formula  space group  system  method  remark  result
AlTi₇N₈  #225  -  r2SCAN meta-GGA  -  formation energy -1.83 eV per atom
ordered Cs₁.₅K₀.₅LiPO₄  #11  -  r2SCAN meta-GGA  -  shear modulus 14 GPa; Young's modulus 36 GPa
(001) tetragonal lanthanum niobate surface  -  against: InP  band alignment (HSE06, as a correction to r2SCAN)  -  barrier for electrons from InP by HSE06 1.92 eV; barrier for holes from InP by HSE06 2.50 eV; limiting barrier from InP by HSE06 at the most stable face 1.92 eV
TiTa2N5  Cmcm  -  r2SCAN meta-GGA  the magnetic order is undecided  largest atomic moment 0.13 μB; magnetisation 0.07 T; size of the spin polarisation at Fermi level 37 %; lead of parallel spins over the best other order 1 meV per magnetic atom
CsAg₂AsSeS₃  #1  -  r2SCAN+rVV10  -  density 4.80 g/cm³; cohesive energy 3.21 eV/atom
LiInTe  #129  -  r2SCAN+rVV10  -  formation energy -0.60 eV per atom
GeVO₄  #63  -  HSE06 hybrid DFT  -  calculated band gap 3.23 eV
(11-22) Ca₆NiCu₅As₆ surface  #189  -  RPBE  -  adsorption energy of C by RPBE 3.22 eV
Ca2PtAsTe  P63/mmc  -  r2SCAN meta-GGA  -  magnetic moment 0.00 μB per atom
C₄H  #164  -  r2SCAN+rVV10  -  shear modulus 121 GPa; Young's modulus 285 GPa
(210) WCoP surface  #62  spin-restricted  r2SCAN meta-GGA  -  surface energy 2.02 J/m²
VCo2Ru  Cmcm  -  r2SCAN meta-GGA  -  bulk modulus 215 GPa
ReSi  P213  -  GGA-PBEsol  -  shear modulus 103 GPa; Young's modulus 274 GPa
Cs3Li2GeAsP2  C222  (001) surface  band alignment in G0W0 (on r2SCAN's bands)  -  ionisation energy by G0W0 2.07 eV; electron affinity by G0W0 at the most stable face 0.59 eV
FeCoNi₂Rh₃Zn₃  #160  -  r2SCAN meta-GGA  -  formation energy -0.26 eV per atom
Hf₂ZrTa₂Fe₂Os₅Ir₃Al₅  #5  -  HSE06 hybrid DFT  -  calculated band gap 1.32 eV
(010) Co₂VN₃ surface  #44  -  r2SCAN meta-GGA  on (010), O next to Co, H to N and V  transition-state energy for splitting H2O in r2SCAN -0.78 eV
LiInSeS  #164  -  r2SCAN+rVV10  -  bulk modulus 31 GPa
Y₄Rh₃Pt₉  #148  -  r2SCAN meta-GGA  -  bulk modulus 189 GPa
MoRe₂Al  #225  -  r2SCAN meta-GGA  -  bulk modulus 288 GPa
copper(I) perrhenate  #227  -  r2SCAN meta-GGA  -  energy above competing phases 48 meV/atom
KMoO3  Cmcm  -  r2SCAN meta-GGA  -  bulk modulus 108 GPa
CaAlGeN3  Cc  -  r2SCAN+rVV10  -  shear modulus 84 GPa; Young's modulus 216 GPa
Pt₂ZnAl  #123  -  r2SCAN meta-GGA  -  formation energy -0.84 eV per atom
TiNb₄S₉  #194  -  DFT-LDA  -  shear modulus 41 GPa; Young's modulus 102 GPa
Li₂BaSi  #59  elements: metals  r2SCAN+rVV10  -  energy of the cheapest swap of two unlike atoms 1.16 eV
cesium ditungstate  #64  -  r2SCAN+U+rVV10  -  formation energy -2.26 eV per atom
(10-2) Pd₂AlGe surface  #4  -  r2SCAN meta-GGA  -  work function 4.63 eV
GdAg₇NbV₇O₈F₃₂  #1  -  r2SCAN meta-GGA  -  volume 13.1 Å³ per atom
Li3GeSe3  R-3  -  r2SCAN+rVV10  -  formation energy -0.95 eV per atom
ThHfSi₂O₈  #15  -  r2SCAN meta-GGA  -  magnetic moment 0.00 μB per atom
Cu₇GaAl₆O₁₄  #176  substitutional N impurity at the O site (N_O)  the study of a defect (r2SCAN, against HSE06's band edges, with one trapped carrier's self-interaction removed)  -  defect's formation energy in mid-gap, under the growth that favours it 3.09 eV